Calculated properties

r2SCAN run on LaMg₃Ni in P2₁/m finished: elastic stiffness constant C44 = 11.0 GPa, elastic stiffness constant C55 = 18.6 GPa, elastic stiffness constant C66 = 25.2 GPa, elastic stiffness constant C15 = 6.7 GPa, elastic stiffness constant C25 = 0.2 GPa, elastic stiffness constant C35 = -5.0 GPa
r2SCAN run on RaSrO₂ in R3̄m finished: average Bader volume of Ra = 27.2 Å³, average Bader volume of Sr = 17.8 Å³, average Bader volume of O = 17.8 Å³
r2SCAN run on Co₂ZnGa in I4/mmm finished: electron occupation of the 3d subshell per cobalt atom = 8.0, normalized first moment of the occupied Co 3d projected density of states about EF = -1.66 eV, electron occupation of the 3d subshell per zinc atom = 9.9, normalized first moment of the occupied Zn 3d projected density of states about EF = -7.31 eV, electron occupation of the 4s subshell per gallium atom = 1.3, normalized first moment of the occupied Ga 4s projected density of states about EF = -7.42 eV
r2SCAN run on La₉In₄ in I4/m finished: average Bader volume of La = 31.2 Å³, average Bader volume of In = 40.4 Å³
r2SCAN + spin-orbit coupling run on Cs₂SiIBr₅ in I4mm finished: band gap Eg including spin-orbit coupling (r2SCAN) = 1.25 eV
r2SCAN+U+rVV10 run on Rb₂CrBr₄Cl₂ in Cmme finished: E above hull = 66 meV/atom, theoretical density = 3.95 g cm⁻³
r2SCAN run on Sr3In4Pb in Cmcm finished: unscreened free-electron (Drude) plasma energy = 1.80 eV, unscreened plasma energy (minimum over polarisation directions) = 1.33 eV, lowest bulk plasmon energy = 10.89 eV, solar absorptance αs (opaque) = 43 %, daylight transmittance of a 10 nm film = 16 %, width of the hyperbolic region = 0.00 eV
r2SCAN run on Ba₅Al in P4/mmm finished: average Bader volume of Ba = 57.2 Å³, average Bader volume of Al = 51.6 Å³